compound, symmetry, case, functional, remark, formation energy [eV per atom]
CaGeSe2, Fd-3m, -, DFT (PBEsol), -, -1.08
Fe2NiSn, P4/mmm, -, MACE-MPA-0 (machine-learned potential), -, 0.03
Pb4HgS4Te, I4/m, -, revTPSS, doubtful: it includes the strain energy of another functional's geometry, -0.39
PbSn5S6, C2/m, -, PET-OMAD-S (machine-learned potential), -, -0.48
Pb2Ge3Se5, R-3m, -, DFT (PBEsol), -, -0.34
CaGa2Sb, P4/mmm, -, optPBE-vdW, -, -0.42
V3MoC4, P4/mmm, -, RPA@r2SCAN, -, -0.33
Rb2LiScH6, Fm-3m, -, DFT-LDA, doubtful: it includes the strain energy of another functional's geometry, -0.40
Ca4ZnTe4S, Immm, -, DFT-LDA, doubtful: it includes the strain energy of another functional's geometry, -1.48
NbIrCo2, Amm2, -, RPA@r2SCAN, -, -0.29
Y2CoIr2Ni, C2/m, -, DFT (PBEsol), -, -0.60
Cu2TeBr6, R-3, -, r2SCAN+D3(BJ), -, -0.54
ordered NbSe0.75S1.25, Cm, Cm order with 58% unlike pairs, rev-vdW-DF2, doubtful: it includes the strain energy of another functional's geometry, -1.06
trirutile Fe2TeO6, -, -, DFT (PBEsol), doubtful, -1.19
ZrVMoGa4, I-4m2, -, r2SCAN+SOC, -, -0.42
Cs2PdIClBr2, Pm, -, DFT (PBEsol), -, -1.33